Formula & Functional & Remark & n-type Schottky barrier height [eV] & p-type Schottky barrier height [eV] \\
\hline
P-3m1 Sb2Te(0001) on Fm-3m CaF2(111) & r²SCAN+rVV10 with HSE06 band edges & this method failed a lab check: a barrier's change between two metals on one substrate & 4.57 & 4.92 \\